Calculated properties

ωB97X-D3(BJ) gives the gas-phase ligand exchange Pt(CH3)3Cp + AlH3 → PtH(CH3)2Cp + AlH2(CH3) a d(Pt-C) for the reacting bond of reactant 1 of 2.05 Å, a Mayer bond order (MBO) of the reactive Pt–C bond in the first reactant of 0.94, a Hirshfeld charge of Pt in the first reactant of 0.49 e, a bond distance d(Al–H) (reactant 2, reacting bond) of 1.59 Å, an Al-H Mayer BO (reacting bond, reactant 2) of 0.95 and a Hirshfeld charge on Al in the second reactant of 0.49 e.
ωB97X-D3(BJ) predicts that the vapor-phase ligand metathesis of Pt(CH₂CHCH₂)₂ with SiH₂Cl₂ giving Pt(CH₂CHCH₂)Cl and SiH₂ClCH₂CHCH₂ has a d(Pt-C) for the reacting bond of reactant 1 of 2.11 Å, a Mayer bond order (MBO) of the reactive Pt–C bond in the first reactant of 1.77, a Hirshfeld charge of Pt in the first reactant of 0.27 e, a bond distance d(Si–Cl) (reactant 2, reacting bond) of 2.04 Å, a Si-Cl Mayer BO (reacting bond, reactant 2) of 1.18 and a Hirshfeld charge on Si in the second reactant of 0.35 e.
ωB97X-D3(BJ) predicts that gaseous Pt(CO)4 (name: tetracarbonylplatinum) has a platinum–carbon distance (centre to ligand) of 1.981 Å, a smallest carbon–platinum–carbon angle of 109 deg and a largest angle subtended at Pt by two C atoms of 110 deg.
ωB97X-D3(BJ) predicts that the gas-phase ligand exchange Pt(MeCp)(CH3)3 + BCl3 → Pt(MeCp)(CH3)2Cl + BCl2CH3 has a d(Pt-C) for the reacting bond of reactant 1 of 2.05 Å, a Mayer bond order (MBO) of the reactive Pt–C bond in the first reactant of 0.95, a Hirshfeld charge of Pt in the first reactant of 0.49 e, a bond distance d(B–Cl) (reactant 2, reacting bond) of 1.74 Å, a B-Cl Mayer BO (reacting bond, reactant 2) of 1.33 and a Hirshfeld charge on B in the second reactant of 0.16 e.